Q: What does r2SCAN give for tetragonal Ni₄La₃P₄O₂ (I4/mmm, #139)?
A: The mean imaginary part of the interband dielectric function from 800 to 2500 nm is 21.